r2SCAN+rVV10 run on rhombohedral NaUSb2S6 (space group R3) finished: site-projected magnetic moment of U = 1.21 Bohr magnetons
r2SCAN meta-GGA run on Ba4GdSbO8 (space group Cmmm) finished: site-projected magnetic moment of Gd = 6.82 Bohr magnetons
r2SCAN meta-GGA run on RbGdF4 (space group P4/mmm) finished: site-projected magnetic moment of Gd = 6.89 Bohr magnetons
r2SCAN meta-GGA run on tetragonal MoRh3Pt12 (space group P4/mmm) finished: site-projected magnetic moment of Mo = -0.56 Bohr magnetons
r2SCAN meta-GGA run on rhombohedral Ti2Co4GaGe (space group R-3m) finished: site-projected magnetic moment of Ti = -0.27 Bohr magnetons
r2SCAN+rVV10 run on tetragonal C4H12Cl2CuN20 (space group P4nc) finished: site-projected magnetic moment of Cu = 0.69 Bohr magnetons
r2SCAN+U run on triclinic Mn23FeO32 (space group P-1) finished: site-projected magnetic moment of Fe = -3.92 Bohr magnetons
r2SCAN meta-GGA run on orthorhombic VCrCoPt (space group Pmmm) finished: site-projected magnetic moment of V = -1.49 Bohr magnetons, site-projected magnetic moment of Cr = 2.79 Bohr magnetons, site-projected magnetic moment of Co = 1.45 Bohr magnetons, site-projected magnetic moment of Pt = 0.03 Bohr magnetons
r2SCAN meta-GGA run on cubic Fr2NaGdF6 (space group Fm-3m) finished: site-projected magnetic moment of Gd = 6.84 Bohr magnetons
r2SCAN meta-GGA run on hexagonal EuYbSn (space group P63/mmc) finished: site-projected magnetic moment of Eu = 7.04 Bohr magnetons, site-projected magnetic moment of Yb = -0.13 Bohr magnetons, site-projected magnetic moment of Sn = -0.12 Bohr magnetons
r2SCAN meta-GGA run on monoclinic La2Fe3Al9 (space group C2/c) finished: site-projected magnetic moment of La = -0.03 Bohr magnetons
r2SCAN meta-GGA run on orthorhombic CrPdAs (space group Pnma) finished: site-projected magnetic moment of Cr = 3.32 Bohr magnetons, site-projected magnetic moment of Pd = -0.13 Bohr magnetons, site-projected magnetic moment of As = -0.20 Bohr magnetons
r2SCAN+rVV10 run on KNa2GdBr6 (space group R3) finished: site-projected magnetic moment of Gd = 6.97 Bohr magnetons
r2SCAN+rVV10 run on rhombohedral Na2LiNpBr6 (space group R3) finished: site-projected magnetic moment of Np = 3.75 Bohr magnetons
r2SCAN meta-GGA run on trigonal LiCeBe2H8 (space group P-3) finished: site-projected magnetic moment of Ce = 0.92 Bohr magnetons
r2SCAN meta-GGA run on KLiRu2O8 (space group C2/m) finished: site-projected magnetic moment of Ru = 0.39 Bohr magnetons
r2SCAN meta-GGA run on tetragonal RhPd15Cu4 (space group P4/mmm) finished: site-projected magnetic moment of Rh = 1.22 Bohr magnetons
r2SCAN+U+rVV10 run on Be2MnI8 (space group C2/m) finished: site-projected magnetic moment of Mn = 4.26 Bohr magnetons
r2SCAN meta-GGA run on monoclinic Rb3GdF6 (space group C2/m) finished: site-projected magnetic moment of Gd = 6.84 Bohr magnetons
r2SCAN meta-GGA run on cubic Cu6FeGeS8 (space group F-43m) finished: site-projected magnetic moment of Cu = -0.16 Bohr magnetons, site-projected magnetic moment of Fe = 3.23 Bohr magnetons
r2SCAN meta-GGA run on PbNiIO6 (space group P312) finished: site-projected magnetic moment of Ni = 0.89 Bohr magnetons
r2SCAN meta-GGA run on cubic FeRuRhGe (space group F-43m) finished: site-projected magnetic moment of Fe = 3.32 Bohr magnetons, site-projected magnetic moment of Ru = 0.78 Bohr magnetons, site-projected magnetic moment of Rh = 0.55 Bohr magnetons
r2SCAN meta-GGA run on monoclinic BaCa5 (space group Cm) finished: site-projected magnetic moment of Ba = 0.05 Bohr magnetons
r2SCAN meta-GGA run on Hf2MnPt (space group P4/mmm) finished: site-projected magnetic moment of Hf = -0.33 Bohr magnetons, site-projected magnetic moment of Mn = 3.13 Bohr magnetons, site-projected magnetic moment of Pt = 0.10 Bohr magnetons
r2SCAN meta-GGA run on tetragonal V2CrFe (space group P4/mmm) finished: site-projected magnetic moment of V = -1.41 Bohr magnetons, site-projected magnetic moment of Cr = 1.71 Bohr magnetons, site-projected magnetic moment of Fe = 2.29 Bohr magnetons
r2SCAN+U run on tetragonal GaCrTaO6 (space group P42nm) finished: site-projected magnetic moment of Cr = 1.77 Bohr magnetons
r2SCAN meta-GGA run on TaNbVRu (space group F-43m) finished: site-projected magnetic moment of Ta = -0.10 Bohr magnetons, site-projected magnetic moment of Nb = -0.16 Bohr magnetons, site-projected magnetic moment of V = 0.90 Bohr magnetons, site-projected magnetic moment of Ru = 0.09 Bohr magnetons
r2SCAN+U+rVV10 run on triclinic C6H20CuMnO16 (space group P-1) finished: site-projected magnetic moment of Cu = -0.71 Bohr magnetons, site-projected magnetic moment of Mn = 4.28 Bohr magnetons
r2SCAN+U run on monoclinic ZnFe(PO4)2 (space group P21/m) finished: site-projected magnetic moment of Zn = -0.08 Bohr magnetons, site-projected magnetic moment of Fe = 3.86 Bohr magnetons
r2SCAN+rVV10 run on hexagonal V2TeSe3 (space group P-6m2) finished: site-projected magnetic moment of Te = -0.08 Bohr magnetons
r2SCAN meta-GGA run on tetragonal MgCrAu6 (space group P4/mmm) finished: site-projected magnetic moment of Cr = 3.92 Bohr magnetons
r2SCAN+U run on monoclinic Cs3PuO4(OH)2·H2O (space group P21/c) finished: site-projected magnetic moment of Pu = 0.99 Bohr magnetons